## ScTe (P-6m2)
r²SCAN results
largest atomic moment: 0.48 μB
magnetisation: 0.20 T
size of the spin polarisation at Fermi level: 15 %
lead of parallel spins over the best other order: 36 meV per magnetic atom